compound & symmetry & case & method & density of electronic states g(E) within roughly 0.2 eV on either side of the Fermi level [states/eV per atom] \\
\hline
PtCuAl$_{4}$ (100) & I422 & 12.3 Å thick & PBE & 0.427 \\
AlCu & P-6m2 & (11-20) surface, 4.1 Å film & r2SCAN & 0.430 \\
NbNiSi & F-43m & (110) surface, 7.9 Å film & LDA & 0.441 \\
Hf$_{2}$TiC$_{3}$ (001) & Immm & 19.1 Å thick & PBEsol & 0.249 \\